Gd2OSeF2 (P6_3/m, #176) was studied in r2SCAN shifted to the HSE06 gap, where its RI at 589 nm (polarization ⊥ c) equals 2.14 and its RI at 589 nm (along c) equals 2.25.

Within r2SCAN, the mercury palladium fluoride HgPdF5 (C2/c, #15) is found to have a hole effective mass along the c axis of 0.36 m_0.

Within r2SCAN+rVV10, NbAsSe5 (P21/m) is found to have a principal component of the electric field gradient at the niobium site of 2.56 ×10²¹ V/m², an electric field gradient asymmetry η at the niobium nucleus of 0.68, a magnitude of the Nb quadrupole coupling constant of 19.8 MHz, a max. NQR freq. (Nb) of 3.17 MHz, a principal component of the electric field gradient at the arsenic site of -2.73 ×10²¹ V/m² and an electric field gradient asymmetry η at the arsenic nucleus of 0.89.

Mn3FeCr2(PO4)6 (P1) was studied in r2SCAN+U, where its hole effective mass mh* at 4° to the [11−1] axis equals 3.9 m_0, its hole effective mass mh* at 6° to the [1−11] axis equals 10 m_0 and its hole effective mass mh* at 6° to the [1−1−1] axis equals 36 m_0.

Within r2SCAN, Ti5Ru4Ir (P4/mmm) is found to have a density of states at the Fermi level of 0.35 per eV per atom.

Within r2SCAN+U, the iron zirconium fluoride FeZrF6 (Immm, #71) is found to have a ⟨V_Bader⟩(Fe) of 9.6 Å^3, a ⟨V_Bader⟩(Zr) of 9.9 Å^3 and a ⟨V_Bader⟩(F) of 16.6 Å^3.

the Sr-Au-In compound Sr2AuIn2 (C2/m, #12) was studied in r2SCAN, where its plasma frequency equals 2.71 eV, its rms band velocity at the Fermi level equals 3.76 ×10⁵ m/s, its interconnect figure of merit ρλ equals 28.4 ×10⁻¹⁶ Ω m², its ωp,min equals 1.72 eV, its largest intraband plasma frequency equals 3.68 eV and its best-axis ρλ equals 17.1 ×10⁻¹⁶ Ω m².

BiAl2Te4 (P4/nnc) was studied in r2SCAN+rVV10, where its calculated band-gap energy equals 1.82 eV.